{"formula": "a-InGaZnO4 (cooling rate 3 K/ps)", "case": "hydroxyl's O at interstitial H (charge -1; with two electrons trapped on metals)", "xc": "r2SCAN ΔSCF", "remark": "a learned potential made the glass; without the cell's charged background, about 0.2 eV higher per unit of positive charge; some sites may ionize in a larger cell; some sites aren't minima in HSE06; most sites include a lasting rearrangement of the glass; most sites are probably less stable than at charge +1", "O 1s core-level binding energy shift relative to the O average in the defect-free film, averaged over the 3 sites bonded to 1 In and 1 Zn [eV]": 0.21, "O 1s core-level binding energy shift relative to the O average in the defect-free film, averaged over the 3 sites bonded to 1 In and 2 Zn [eV]": 0.75}
{"formula": "amorphous Ga-Zn oxide (Ga:Zn = 1:5)", "case": "O atom (neighbours Ga at 1.80 Å (which has 4 O), Ga at 1.82 Å (4 O), Zn at 1.96 Å (4 O)), defect-free, quenched sample 1", "xc": "LAK ΔSCF on r2SCAN geometries", "remark": "not checked against measurements; a learned potential made the glass", "oxygen 1s core-level binding energy minus its mean value in the film without defects [eV]": 0.51}
{"formula": "hydroxyl-covered monoclinic ZrO2(-111) with a bridging OH density of 4.5 × 10¹⁴ cm⁻²", "case": "O atom (in ClMoO2; bonded to Mo, and to Zr of the surface; one of 2 alike) of the adsorbed product of the step O-H* + MoO2Cl2 → O-MoO2Cl* + HCl, 0.75 nm⁻² coverage", "xc": "r2SCAN ΔSCF on r2SCAN+rVV10 geometries", "remark": "not checked against measurements; the product may have lower forms", "chemical shift ΔEb of the oxygen 1s binding energy relative to oxygen bonded to molybdenum in MoO2Cl2 vapour [eV]": -2.92, "initial-state term of ΔEB(O 1s) relative to O attached to Mo in MoO2Cl2 gas [eV]": -1.39, "electronic relaxation part of the oxygen 1s XPS shift, referenced to O attached to Mo in MoO2Cl2 vapour [eV]": -1.53}
{"formula": "Ga2O3 in the amorphous phase", "case": "O atom (neighbours Ga at 1.83 Å (which has 4 O), Ga at 1.87 Å (4 O), Ga at 1.92 Å (5 O)), melt-quench model no. 2, without defects", "xc": "r2SCAN ΔSCF", "remark": "not checked against measurements; a learned potential made the glass", "oxygen 1s core-level binding energy minus its mean value in the film without defects [eV]": -0.05}
{"formula": "a-In-Ga-O (cation ratio In:Ga = 2:1)", "case": "O atom (of a hydroxyl; neighbours In at 2.11 Å (which has 5 O), In at 2.25 Å (5 O), In at 2.31 Å (6 O); H at 0.989 Å; 0.99 Å from the defect) at interstitial H (charge +1; as a hydroxyl; nearest metals In at 2.5 Å, In at 2.6 Å, Ga at 2.6 Å, In at 2.6 Å and In at 2.7 Å)", "xc": "HSE06 ΔSCF on r2SCAN geometries", "remark": "a learned potential made the glass; without the cell's charged background, about 0.2 eV higher per unit of positive charge", "oxygen 1s core-level binding energy minus its mean value in the film without defects [eV]": 1.90}
{"formula": "α-quartz silicon(IV) oxide", "sg": "P3_221", "case": "interstitial C, charge +2, atom: O with 1 C at 1.28 Å and 1 Si at 1.73 Å, 1.3 Å from the defect", "xc": "r2SCAN ΔSCF", "remark": "such values missed their lab check; metastable, as the same atoms form a lower defect", "O 1s XPS chemical shift relative to the defect-free host [eV]": 3.76, "initial-state contribution to the O 1s core-level shift relative to the perfect crystal [eV]": 4.17, "final-state term of the O 1s CLS (referenced to the defect-free bulk) [eV]": -0.41}
{"formula": "bare β-Si3N4 (0001) surface", "case": "O atom (bonded to 2 Si of the surface) of adsorbed atomic O, 0.67 nm⁻² coverage", "xc": "r2SCAN ΔSCF on r2SCAN+rVV10 geometries", "remark": "not checked against measurements; the surface is metastable, as it has a lower form; a bond of the surface opens", "ΔBE(O 1s) vs. gas-phase H2O (reference O bonded to 2 H) [eV]": -2.65, "initial-state contribution to the O 1s core-level shift relative to O bonded to 2 H in gas-phase H2O [eV]": 0.76, "screening contribution to the O 1s binding energy shift with respect to O bound to 2 H atoms in gaseous H2O [eV]": -3.41}
{"formula": "Si0.5Ge0.5(100)-(2×1):H with one H per dimer atom", "case": "O atom (in C5H9O2; bonded to H and C; donating an H bond to O) of reacted acetylacetone (enol) (turned into C5H9O2 (with H from the slab, on Si)), 0.82 nm⁻² coverage", "xc": "r2SCAN ΔSCF on r2SCAN+rVV10 geometries", "remark": "not checked against measurements; one random arrangement of the alloy; other products may be lower", "core-level O 1s binding-energy shift (relative to O bonded to H and C in gaseous Hacac) [eV]": -1.31, "initial-state part of the O 1s shift (relative to O bonded to H and C in gaseous Hacac) [eV]": -0.21, "final-state (screening) part of the O 1s shift (relative to O bonded to H and C in gaseous Hacac) [eV]": -1.10}
{"formula": "HfO2/SiO2 on Si(001) (model 2)", "case": "O atom (bonded to 2 Si at 1.62 to 1.70 Å with an angle of 129°; 3.3 Å from the defect's centre; 1.1 Å into the amorphous SiO2 from the Si/SiO2 interface at the channel's lower face) at a Si dangling bond (backed by three Si) (charge -1; 0.3 Å into the Si from the Si/SiO2 interface at the channel's lower face) in a stack", "xc": "r2SCAN ΔSCF on HSE06 geometries", "remark": "atoms' shifts narrowly missed their lab check; one small model of the interface", "ΔBE of O 1s (reference: mean line inside the a-SiO2 on top of the channel, defect absent) [eV]": -1.58}
{"formula": "TiN(001)/a-HfO2/TiN(001) stack with 5.2 extra O atoms per nm²", "case": "O atom (bonded to 1 Ti at 1.87 Å and 2 Hf at 2.18 to 2.20 Å; 2.8 Å from the defect's centre; 2.1 Å into the amorphous HfO2 from the electrode's outer plane) at Cl on N's site (in the electrode's outer plane) in a stack", "xc": "PBEsol ΔSCF on r2SCAN geometries", "remark": "atoms' shifts narrowly missed their lab check; one small model of the interface; the stack has a lower, rebuilt form; includes a wider rearrangement of the stack; atoms move off their sites; the shift's zero is unsure by a few tenths of an eV", "O 1s binding energy shift with respect to the average in defect-free amorphous HfO2 at 3–5.5 Å from the metal [eV]": 0.13, "frozen-orbital (initial-state) contribution to the O 1s BE shift relative to the mean line of defect-free amorphous HfO2 at 3–5.5 Å from the metal [eV]": 0.67, "final-state contribution to the O 1s core-level shift relative to the average line 3 to 5.5 Å from the metal in defect-free amorphous HfO2 [eV]": -0.54}
{"formula": "HfZrO4", "sg": "Pc", "case": "N on O's site, polar orthorhombic phase, Hf and Zr in alternate (001) planes, charge +3, on the O site with 2 Zr at 2.04 to 2.16 Å and 1 Hf at 2.13 Å, atom: O with 1 N at 1.45 Å, 2 Hf at 2.13 to 2.22 Å and 1 Zr at 2.58 Å, 1.4 Å from the defect", "xc": "r2SCAN ΔSCF", "remark": "such values missed their lab check", "O 1s binding energy shift with respect to the corresponding site in the pristine bulk [eV]": 2.92, "O 1s core-level binding energy shift relative to the average over O sites in the perfect crystal [eV]": 2.70, "initial-state contribution to the O 1s core-level shift relative to the same site in the perfect crystal [eV]": 2.77, "final-state contribution to the O 1s core-level shift relative to the same site in the perfect crystal [eV]": 0.15}
{"formula": "amorphous Al2O3 on amorphous InGa3Zn2O8", "case": "O atom (bonded to 3 Al at 1.79 to 1.86 Å; 1.2 Å into the amorphous Al2O3 from the interface) in a stack", "xc": "r2SCAN ΔSCF on HSE06 geometries", "remark": "atoms' shifts narrowly missed their lab check; one small model of the interface; includes this model's interface dipole", "ΔEB(O 1s) referenced to the average line position inside the a-InGa3Zn2O8 layer [eV]": 0.51}
{"formula": "amorphous HfO2 with 6.7 OH per nm²", "case": "O atom (bonded to H and O; accepting an H bond from O, donating an H bond to O) of intact adsorbed H2O2, coverage 0.84 per nm²", "xc": "HSE06 ΔSCF on r2SCAN+rVV10 geometries", "remark": "not checked against measurements; one small patch, and a learned potential made the glass; less sure, as electrons probably drifted into a level that the hole pulls down", "O 1s XPS chemical shift vs. O bonded to both H and O in the free H2O2 molecule [eV]": -2.82}
{"formula": "pristine Al(111)", "case": "O atom (bonded to 2 H, and to Al of the surface) of intact adsorbed H2O, 0.91 nm⁻² coverage", "xc": "RPBE ΔSCF on r2SCAN+rVV10 geometries", "remark": "not checked against measurements", "EB(O 1s) + Φ(adsorbate-free surface) − EB(O 1s of O bonded to 2 H in gas-phase H2O) [eV]": -1.82}
{"formula": "periclase (magnesium monoxide)", "case": "Sn substituting for Mg, charge 0, atom: O with 5 Mg at 1.97 to 2.15 Å and 1 Sn at 2.31 Å, 2.3 Å from the defect", "xc": "PBEsol ΔSCF on r2SCAN geometries", "remark": "such values missed their lab check; less sure, as charge may have moved towards the hole", "O 1s XPS chemical shift relative to the defect-free host [eV]": -0.51}
{"formula": "interface model of orthorhombic Hf0.5Zr0.5O2(100) on a-SiO2", "case": "O atom (bonded to 1 Si at 1.61 Å and 1 Zr at 2.06 Å with an angle of 122°; 2.5 Å from the defect's centre; 0.5 Å into the amorphous SiO2 from the interface) at an O vacancy (charge -2; 1.8 Å into the orthorhombic Hf0.5Zr0.5O2 from the interface) in a stack", "xc": "HSE06 ΔSCF", "remark": "atoms' shifts narrowly missed their lab check; one small model of the interface; the alloy is an ordered stand-in", "XPS binding-energy shift of O 1s from the same atom's defect-free value [eV]": -0.52}
{"formula": "amorphous HfO2 on an amorphous InGaZnO4 substrate", "case": "O atom (bonded to 3 Ga at 1.88 to 2.00 Å; 2.9 Å from the defect's centre; 4.8 Å into the amorphous InGaZnO4 from the interface) at an O vacancy (charge 0; 6.5 Å into the amorphous InGaZnO4 from the interface) in a stack", "xc": "HSE06 ΔSCF", "remark": "atoms' shifts narrowly missed their lab check; one small model of the interface", "XPS binding-energy shift of O 1s from the same atom's defect-free value [eV]": -0.39}
{"formula": "pristine Mo(110)", "case": "O atom (bonded to C, and to 2 Mo of the surface) of intact adsorbed hexafluoroacetylacetone (enol), 0.89 nm⁻² coverage", "xc": "PBEsol ΔSCF on r2SCAN+rVV10 geometries", "remark": "not checked against measurements", "core-level O 1s binding-energy shift (relative to O bonded to C in gaseous Hhfac, after adding the adsorbate-free surface's work function) [eV]": -2.61}
{"formula": "amorphous In-Ga-Zn-O (In:Ga:Zn = 3:1:1)", "case": "O atom (neighbours In at 2.04 Å (which has 5 O), In at 2.11 Å (5 O), In at 2.15 Å (6 O); 2.53 Å from the defect) at an O vacancy holding two H (charge 0; as two H on metals; the missing O was bonded to 3 In and 1 Ga; nearest metals Ga at 1.8 Å, In at 2.3 Å, In at 2.7 Å, In at 2.7 Å and In at 3.4 Å)", "xc": "HSE06 ΔSCF on r2SCAN geometries", "remark": "not checked against measurements; a learned potential made the glass", "oxygen 1s core-level binding energy minus its mean value in the film without defects [eV]": -0.52}
{"formula": "amorphous In-Ga-Zn-O (In:Ga:Zn = 2:2:1)", "case": "O atom (of a hydroxyl; neighbours In at 2.17 Å (which has 6 O), In at 2.24 Å (6 O), In at 2.28 Å (6 O); H at 0.988 Å; 0.99 Å from the defect) at interstitial H (charge +1; as a hydroxyl; nearest metals In at 2.3 Å, Ga at 2.6 Å, In at 2.6 Å, In at 2.7 Å and Ga at 2.9 Å)", "xc": "LAK ΔSCF on r2SCAN geometries", "remark": "a learned potential made the glass; without the cell's charged background, about 0.2 eV higher per unit of positive charge", "oxygen 1s core-level binding energy minus its mean value in the film without defects [eV]": 1.33}
{"formula": "a-Ga-Zn-O (cation ratio Ga:Zn = 1:2)", "case": "O atom (of a hydroxyl; neighbours Zn at 1.93 Å (which has 4 O), Zn at 2.01 Å (4 O); H at 0.970 Å; 0.97 Å from the defect) at interstitial H (charge +1; as a hydroxyl; nearest metals Zn at 2.5 Å, Zn at 2.7 Å, Zn at 2.8 Å, Ga at 2.8 Å and Ga at 3.1 Å)", "xc": "r2SCAN ΔSCF", "remark": "a learned potential made the glass; includes a lasting rearrangement of the glass; without the cell's charged background, about 0.2 eV higher per unit of positive charge", "oxygen 1s core-level binding energy minus its mean value in the film without defects [eV]": 0.58}
{"formula": "amorphous In-Zn oxide (In:Zn = 2:1)", "case": "O atom (of a hydroxyl; neighbours Zn at 2.06 Å (which has 4 O), In at 2.23 Å (6 O), In at 2.31 Å (6 O); H at 0.980 Å; 0.98 Å from the defect) at interstitial H (charge +1; as a hydroxyl; nearest metals In at 2.6 Å, Zn at 2.6 Å, In at 2.7 Å, In at 3.1 Å and In at 3.2 Å)", "xc": "LAK ΔSCF on r2SCAN geometries", "remark": "a learned potential made the glass; includes a lasting rearrangement of the glass; without the cell's charged background, about 0.2 eV higher per unit of positive charge", "oxygen 1s core-level binding energy minus its mean value in the film without defects [eV]": 1.58}
{"formula": "amorphous In-Ga-Zn-O (In:Ga:Zn = 2:1:2)", "case": "O atom (neighbours Ga at 1.85 Å (which has 4 O), Ga at 1.92 Å (5 O), Zn at 1.99 Å (4 O)), melt-quench model no. 3, without defects", "xc": "r2SCAN ΔSCF", "remark": "not checked against measurements; a learned potential made the glass", "oxygen 1s core-level binding energy minus its mean value in the film without defects [eV]": 0.01}
{"formula": "amorphous HfO2 on an amorphous InGa3Zn2O8 substrate", "case": "O atom (bonded to 4 Hf at 2.11 to 2.33 Å; 6.0 Å into the amorphous HfO2 from the interface) in a stack", "xc": "r2SCAN ΔSCF on HSE06 geometries", "remark": "atoms' shifts narrowly missed their lab check; one small model of the interface; includes this model's interface dipole", "ΔEB(O 1s) referenced to the average line position inside the a-InGa3Zn2O8 layer [eV]": -1.10}